{"formula": "clean (001)-oriented monoclinic HfO2 surface", "case": "Cl atom (bonded to Si; Cl-Si 2.16 Å) of intact adsorbed Si2Cl6, coverage 0.95 per nm²", "xc": "r2SCAN ΔSCF on r2SCAN+rVV10 geometries", "remark": "not checked against measurements; the surface is metastable, as it has a lower form; at best metastable, as a reacted form is lower", "core-level Cl 2p3/2 binding-energy shift (relative to Cl bonded to Si in gaseous Si2Cl6) [eV]": -2.99, "initial-state part of the Cl 2p3/2 shift (relative to Cl bonded to Si in gaseous Si2Cl6) [eV]": -1.79, "final-state (screening) part of the Cl 2p3/2 shift (relative to Cl bonded to Si in gaseous Si2Cl6) [eV]": -1.20}
{"formula": "α-cristobalite SiO2(101) surface with 4.9 single silanol groups per nm²", "case": "loss peak (mostly the O-H stretch of OH bonded to Si and Y) in the infrared difference spectrum (after less before, reacting groups only, field normal to the surface, 20 cm-1 line width) of the step Y-O-H* + HfCl4 → Y-O-HfCl3* + HCl (earlier: YCp3 binds at O-H and loses Cp as CpH, then H2O replaces the grafted group's Cp with OH, releasing CpH (twice)), 1.6 nm² cell", "xc": "r2SCAN+rVV10", "remark": "such values missed their lab check in r2SCAN+rVV10; one OH had gained or lost an atom beforehand, which the equation doesn't show; noisy force constants; the product may have lower forms", "harmonic wavenumber [cm-1]": 3830}
{"formula": "near-interfacial V_O defect containing 2 added H atoms, m-HfO2(001) on a-SiO2", "case": "0.2 Å into the monoclinic HfO2 from interface 1", "xc": "r²SCAN", "remark": "one site in one model; the passivant doesn't stay bonded at the defect; the defect moves or rebonds away from this site; a nearby site is lower; a lower state of another sort isn't counted; includes a wider rearrangement of the stack; the same calculation in HSE06 missed its lab check", "transition level above valence band of monoclinic HfO2 (+4/+2) [eV]": 2.50}
{"formula": "Ga interstitial near the amorphous Al2O3/amorphous InGa3Zn2O8 interface", "case": "1.8 Å into the amorphous InGa3Zn2O8 from interface 1, bonded to 4 O at charge +3, bonded to 3 O + 1 Zn at charge +1, Fermi level at the VBM of amorphous InGa3Zn2O8, against α-Ga", "xc": "HISS", "remark": "one site in one model; includes a wider rearrangement of the stack; not converged with the cell's size; an unsure charge correction; its depth differs with its charge; a hybrid's energy for a metal is a doubtful reference; not checked against measurements", "formation energy (charge +3) [eV]": -10.36}
{"formula": "reaction Al(C2H5)3* → Al(C2H5)2* + C2H5* on Al-terminated Al3Ti(110) precovered with 2.9 N(CH3)2 per nm²", "case": "1.4 nm² cell", "xc": "rev-vdW-DF2", "remark": "this method missed its lab check on clean surfaces' barriers; any barrier to entering the layer is left out", "energy of the transition state relative to the gas-phase reactant [eV]": -0.39}
{"formula": "vitreous GeO2", "case": "reaction Ge-O + HCl → Ge-Cl + H-O of one molecule with one Ge-O bond, at one 1.74 Å bond picked as typical, with the attacked Ge bonded to 4 O, and the leaving O to 2 Ge at an angle of 126° to the bond, in the product", "xc": "r2SCAN+rVV10", "remark": "a learned potential made the glass; the attacked bond doesn't fully break", "Bader charge of the attacked Ge [e]": 2.40, "Bader charge of the leaving O [e]": -1.27, "Bader charge of the molecule's Cl [e]": -0.55, "Bader charge of the transferred H [e]": 0.67}
{"formula": "(CH3)2NNH2* → CH3N(CH2)NH2* + H* step on an Rh(111) slab with 2.5 Me-amd per nm² already adsorbed", "case": "1.57 nm² cell, Me-amd: N,N'-dimethylacetamidinate", "xc": "r2SCAN+rVV10//rev-vdW-DF2", "remark": "the same calculation in rev-vdW-DF2 missed its lab check on clean surfaces' barriers; any barrier to entering the layer is left out; the slab's lower magnetic state isn't used", "energy of the transition state relative to the gas-phase reactant [eV]": -0.69}
{"formula": "loss of one H atom from adsorbed CH3OH to the Ir(111) surface, leaving CH2OH* and H*, at a CO precoverage of 3.9 per nm²", "case": "1.03 nm² cell", "xc": "rev-vdW-DF2", "remark": "this method missed its lab check on clean surfaces' barriers; any barrier to entering the layer is left out", "energy of the transition state relative to the gas-phase reactant [eV]": 0.28}
{"formula": "wurtzite gallium(III) nitride", "case": "Ir interstitial defect (Ir_i), charge 0, spin 1/2, about Cs symmetry, nucleus: Ga with 2 N at 1.85 to 1.88 Å and 1 Ir at 2.21 Å, 2.21 Å from the atom with the most spin", "xc": "DD-PBE0 on HSE06 geometries", "quadrupole coupling eQVzz/h of ⁶⁹Ga [MHz]": 120, "net spin on the atom (in its Voronoi cell) [electrons]": -0.010}
{"formula": "ferroelectric LN", "sg": "R3c", "case": "Au dopant on a Li site (Au_Li), with the pure elements as reservoirs", "xc": "rev-vdW-DF2 with HSE06 band edges", "remark": "not checked against measurements", "formation energy with Fermi level in mid gap [eV]": 5.69, "most stable charge with Fermi level in mid gap [e]": 0.00}
{"formula": "pristine Ru(0001) slab", "case": "band of the bend of CH bonded to two C and Ru (the 6th highest in wavenumber of 7 such; 3 modes per cell) at the reacting site after the step RuCp2 → Ru(C5H5)* + C5H5*, 1.0 nm² cell", "xc": "rev-vdW-DF2", "remark": "such values missed their lab check in r2SCAN+rVV10; the product may have lower forms", "harmonic wavenumber (intensity-weighted mean) [cm-1]": 854}
{"formula": "wurtzite aluminum nitride", "case": "pair made of a N-site vacancy and a Si dopant on an Al site (V_N–Si_Al), charge -1, spin 1/2, about Cs symmetry, nucleus: N with 1 Si at 1.87 Å and 3 Al at 1.90 to 1.93 Å, 4.13 Å from the atom with the most spin, mean of 2 alike", "xc": "HSE06", "isotropic ¹⁴N hyperfine coupling a [MHz]": 8.75, "axial ¹⁴N hyperfine coupling b (A∥ = a + 2b) [MHz]": 0.79, "quadrupole coupling eQVzz/h of ¹⁴N [MHz]": 1.00, "field-gradient asymmetry η": 0.15, "net spin on the atom (in its Voronoi cell) [electrons]": 0.018, "net s spin on the atom (in its PAW sphere) [electrons]": 0.003}
{"formula": "amorphous-phase In2O3", "case": "O atom (bonded to 4 In; 3.75 Å from the defect) at interstitial H (charge -1; as H on metal; nearest metals In at 2.1 Å, In at 2.2 Å, In at 2.4 Å, In at 2.5 Å and In at 3.2 Å)", "xc": "r²SCAN", "remark": "not checked against measurements; a learned potential made the glass; usually not the lowest form at this charge; includes a lasting rearrangement of the glass; without the cell's charged background, about 0.2 eV higher per unit of positive charge; with the core hole its sign may differ", "initial-state O 1s binding-energy shift (relative to its element's mean in the defect-free film) [eV]": -0.02, "initial-state O 1s binding-energy shift (relative to the same atom without the defect) [eV]": -0.37}
{"formula": "zinc-blende Si0.5Ge0.5", "sg": "F-43m", "case": "Hg dopant on a Si site (Hg_Si), an ordered alloy, charge -1, spin 1/2, about Cs symmetry, nucleus: Si with 4 Ge at 2.40 Å, 5.97 Å from the atom with the most spin, mean of 2 alike", "xc": "HSE06", "remark": "sensitive to the k-mesh; the isotropic part lacks core polarization", "principal ²⁹Si hyperfine value (smallest in size) [MHz]": -6.03, "principal ²⁹Si hyperfine value (middle in size) [MHz]": -6.36, "principal ²⁹Si hyperfine value (largest in size) [MHz]": -12.7}
{"formula": "uncovered, distorted (100) face of TaN in its cubic phase", "case": "C atom (bonded to H, 2 C and Co; one of 4 alike) of intact adsorbed CoCp2, coverage 0.65 per nm²", "xc": "r2SCAN ΔSCF on r2SCAN+rVV10 geometries", "remark": "its lab check passed, but had no case like this; the thin slab distorts; the surface is metastable, as it has a lower form; partly dissociated, with a bond stretched by over 18%; the slab is probably too thin, so it may be 0.4 eV off", "core-level C 1s binding energy (from the Fermi level, calibrated to one measured line) [eV]": 284.23}
{"formula": "m-zirconium dioxide", "case": "pair made of a Nb dopant on a Zr site and a Ga dopant on a Zr site (Nb_Zr–Ga_Zr), charge -1, spin 1/2, about C1 symmetry, nucleus: O with 3 Zr at 2.15 to 2.27 Å and 1 Nb at 2.25 Å, 2.25 Å from the atom with the most spin", "xc": "HSE06", "isotropic ¹⁷O hyperfine coupling a [MHz]": 0.96, "axial ¹⁷O hyperfine coupling b (A∥ = a + 2b) [MHz]": -2.48, "quadrupole coupling eQVzz/h of ¹⁷O [MHz]": 0.75, "field-gradient asymmetry η": 0.69, "net spin on the atom (in its Voronoi cell) [electrons]": 0.020, "net p spin on the atom (in its PAW sphere) [electrons]": 0.003}
{"formula": "amorphous In-Ga-Zn-O (In:Ga:Zn = 2:3:1)", "case": "O atom (bonded to 1 In and 2 Ga; 3.59 Å from the defect) at interstitial H (charge +1; as a hydroxyl; nearest metals Ga at 2.5 Å, In at 2.6 Å, In at 2.8 Å, In at 2.8 Å and In at 3.1 Å)", "xc": "LAK on r2SCAN geometries", "remark": "such values missed their lab check; a learned potential made the glass", "quadrupole coupling C_Q of ¹⁷O [MHz]": 3.51}
{"formula": "fluorinated rutile SnO2(110) slab with 9.3 surface F per nm²", "case": "reaction Sn* + 4 F* + 2 Ga(NMe2)3(g) → Sn vacancy + SnF2(NMe2)2(g) + 2 GaF(NMe2)2(g) at a top Sn atom (originally bonded to 5 O and 1 F), 1.29 nm² cell", "xc": "ωB97M-V//r2SCAN+rVV10", "remark": "r2SCAN+rVV10 missed its lab check on which materials etch; sensitive to the slab's thickness", "overall reaction energy per atom removed [eV]": 5.32}
{"formula": "indium gallium oxide (amorphous, 3 In per 1 Ga)", "case": "O atom (neighbours In at 2.14 Å (which has 4 O), In at 2.21 Å (6 O), In at 2.27 Å (5 O), In at 2.27 Å (6 O); 2.16 Å from the defect) at an O vacancy (charge +2; the missing O was bonded to 3 In and 1 Ga; nearest metals In at 2.1 Å, In at 2.2 Å, In at 2.6 Å, Ga at 2.6 Å and In at 3.6 Å)", "xc": "HSE06 on r2SCAN geometries", "remark": "such values missed their lab check; a learned potential made the glass", "quadrupole coupling C_Q of ¹⁷O [MHz]": 1.13, "field-gradient asymmetry η": 0.74}
{"formula": "(001)-oriented silicon with a clean 2×1 surface", "case": "reaction H2O(g) → OH* + H* (dissociative adsorption) at facing atoms of two dimer rows (bare Si and bare Si), 2.36 nm² cell", "xc": "RPBE//r2SCAN+rVV10", "remark": "not checked against measurements", "adsorption energy before reaction (negative if bound) [eV]": -0.45}
{"formula": "bare, unpassivated (0001) surface of the α polymorph of Al2O3", "case": "surface O atom (bonded to 3 Al, and to N of the adsorbate; 0.2 Å below the adsorbate-free surface's top heavy atom) beside intact adsorbed NH, coverage 0.73 per nm²", "xc": "HSE06 ΔSCF on r2SCAN+rVV10 geometries", "core-level O 1s binding energy (from the vacuum level of the adsorbate-free surface, calibrated to one measured line) [eV]": 537.13, "core-level O 1s binding-energy shift (relative to the substrate's own line) [eV]": 1.89}
{"formula": "indium gallium oxide (amorphous, 1 In per 5 Ga)", "case": "O atom (bonded to 1 In and 2 Ga; 3.03 Å from the defect) at an O vacancy holding one H (charge +1; as H on metal; the missing O was bonded to 1 In and 2 Ga; nearest metals Ga at 1.8 Å, In at 2.3 Å, Ga at 3.0 Å, Ga at 3.6 Å and Ga at 3.7 Å)", "xc": "LAK on r2SCAN geometries", "remark": "such values missed their lab check; a learned potential made the glass; includes a lasting rearrangement of the glass", "quadrupole coupling C_Q of ¹⁷O [MHz]": 3.40}
{"formula": "Hf at the Σ5 (210)[001] symmetric tilt grain boundary in bcc Mo", "case": "substituting on the most compressed Mo site, one solute atom per 0.89 nm²", "xc": "r²SCAN", "remark": "this method missed its lab check", "segregation energy from a substitutional site in bulk Mo (negative if bound) [eV]": 0.08}
{"formula": "1.3×10²¹ cm⁻³ V-doped SiC (polytype 4H, P63mc, C-site dopant fraction 2.78%)", "case": "periodic array of neutral dopants, site beside 4 Si (hexagonal), at the undoped r2SCAN lattice, site symmetry m, no spin-orbit coupling", "xc": "r²SCAN", "remark": "not checked against measurements; another form is close in energy, and other methods may prefer it", "share of the conduction band edge on V [%]": 10, "spin splitting of the conduction band edge (minority minus majority) [eV]": -0.002}
{"formula": "CH3NH(ads) on NiAl(100) with Al termination", "xc": "optB88-vdW//rev-vdW-DF2", "remark": "the same calculation in rev-vdW-DF2 missed its lab check", "formation energy (against CH4(g), NH3(g) and H2(g)) [eV]": -0.88}
{"formula": "disilicon dinitride oxide (Si2N2O)", "sg": "Cmc21", "case": "Ni dopant on a Si site (Ni_Si), charge 0, spin 2, about C1 symmetry, nucleus: O with 2 Si at 1.61 to 1.63 Å, 3.77 Å from the atom with the most spin", "xc": "r2SCAN on HSE06 geometries", "remark": "in a test radical the isotropic part was over 25% off the all-electron value", "isotropic ¹⁷O hyperfine coupling a [MHz]": -2.75, "axial ¹⁷O hyperfine coupling b (A∥ = a + 2b) [MHz]": -1.01}
{"formula": "amorphous InGaZnO4 with 6.9 OH per nm²", "case": "band of the Ga-O stretch of OH bonded to Ga (one mode per cell) at the reacting site after the step O-MoO2Cl* + H2O → O-MoO2(OH)* + HCl (earlier: MoO2Cl2 binds at O-H and loses Cl as HCl), 1.2 nm² cell", "xc": "rev-vdW-DF2", "remark": "not checked against measurements; one small patch, and a learned potential made the glass; the product may have lower forms", "infrared intensity (per cell, field normal to the surface) [km/mol]": 26}
{"formula": "enol-form Hacac on the clean Cu(110) surface", "case": "coverage 0.93 per nm², intact", "xc": "vdW-DF2", "remark": "the same calculation in r2SCAN+rVV10 missed its lab check", "adsorption energy (negative if bound) [eV]": -0.64}
{"formula": "As dangling bond (backed by two Ga and one As) with O in place of the As near the interface of Al2O3 on As-terminated GaAs(001)", "case": "1.2 Å into the GaAs from interface 2, the lower As-terminated (001) face of GaAs against Al2O3", "xc": "HSE06", "remark": "one site in one model; the defect moves or rebonds away from this site; a nearby site is lower; a lower state of another sort isn't counted; includes a wider rearrangement of the stack; this method missed its lab check", "transition level above valence band of GaAs (+1/0) [eV]": 0.04}
{"formula": "SiICH3(ads) → SiCH3(ads) + I(ads) on Ti5Si3(0001) with mixed Si/Ti termination", "xc": "r2SCAN+rVV10//rev-vdW-DF2", "remark": "the same calculation in rev-vdW-DF2 missed its lab check; run without spin, with rev-vdW-DF2's change with spin added; the program warned about an electronic state; the saddle is mainly another motion than the bond's breaking", "activation barrier from the adsorbed reactant [eV]": 0.75}
{"formula": "fluorinated m-ZrO2(-111) with 18.0 F/nm²", "case": "top Zr atom (originally bonded to 6 F; already out on the surface, 6.4 Å from its lattice site) carrying 1 H (the surface has 1 F fewer), in a rebuilt form of the surface, 1.33 nm² cell", "xc": "r2SCAN+rVV10", "remark": "includes a rearrangement of the surface; the surface has many rebuilt forms, and lower ones may exist; the surface is metastable, as it has a lower form", "Bader charge of the Zr atom [e]": 2.74, "outward displacement of the Zr atom [Å]": -2.73, "length of the Zr atom's shortest bond to the surface [Å]": 2.02, "number of the Zr atom's remaining bonds to the surface": 6}
{"formula": "protonolysis reaction MoCl4(g) + HBr(g) → MoBrCl3(g) + HCl(g)", "xc": "transition-state theory with Eckart tunneling on PBE0-D3(BJ)//ωB97X-D3(BJ)", "remark": "the same calculation in ωB97M-V missed its lab check on rates", "log10 of the rate constant in cm³ molecule⁻¹ s⁻¹ (100 °C, high-pressure limit)": -19.7, "log10 of the rate constant in cm³ molecule⁻¹ s⁻¹ (200 °C, high-pressure limit)": -18.2, "log10 of the rate constant in cm³ molecule⁻¹ s⁻¹ (300 °C, high-pressure limit)": -17.1, "log10 of the rate constant in cm³ molecule⁻¹ s⁻¹ (400 °C, high-pressure limit)": -16.4}